Computed values

formula  case  method  remark  result
V_Ga near the HfO2/GaN(0001) interface  4.2 Å into the GaN from interface 2, the N face, (000-1), of GaN against HfO2, at a site bonded to 4 N  HSE  one site in one model; a metastable level; this method missed its lab check  vertical CTL from q = 0 to q = -1 with respect to the GaN VBM 1.80 eV; E_relax after vertical transition (0 → -1) 0.48 eV; vertical CTL from q = -1 to q = 0 with respect to the GaN VBM 0.73 eV; E_relax after vertical transition (-1 → 0) 0.59 eV; ΔQ (0/-1) 4.1 amu^½ Å
V_Ga near the SiO2/GaN(1-100) interface  4.3 Å into the GaN from interface 2, at a site bonded to 4 N  HSE  one site in one model; this method missed its lab check  vertical CTL from q = 0 to q = -1 with respect to the GaN VBM 1.89 eV; E_relax after vertical transition (0 → -1) 0.53 eV; vertical CTL from q = -1 to q = 0 with respect to the GaN VBM 0.86 eV; E_relax after vertical transition (-1 → 0) 0.50 eV; ΔQ (0/-1) 1.9 amu^½ Å
near-interface Ga vacancy in a pseudomorphic Al0.5Ga0.5N/GaN(0001) heterostructure  1.0 Å into the Al0.5Ga0.5N from interface 2, the N face, (000-1), of GaN against Al0.5Ga0.5N, at a site bonded to 4 N  HSE  one site in one model; a metastable level; a broken-symmetry spin state; this method missed its lab check  vertical CTL from q = +1 to q = 0 with respect to the GaN VBM 0.99 eV; E_relax after vertical transition (+1 → 0) 0.37 eV; vertical CTL from q = 0 to q = +1 with respect to the GaN VBM 0.24 eV; E_relax after vertical transition (0 → +1) 0.37 eV; ΔQ (+1/0) 1.3 amu^½ Å
near-interface interstitial O atom in the Al2SiO5-on-GaN(0001) stack  3.1 Å into the amorphous Al2SiO5 from interface 2, the N face, (000-1), of GaN against Al2SiO5, bonded to 1 Al + 1 O at charge +1, bonded to 1 Al + 1 Si at charge -2  HSE  one site in one model; this method missed its lab check; includes rebonding  vertical CTL from q = +1 to q = 0 with respect to the GaN VBM 2.42 eV; E_relax after vertical transition (+1 → 0) 2.14 eV; ΔQ (+1/0) 7.8 amu^½ Å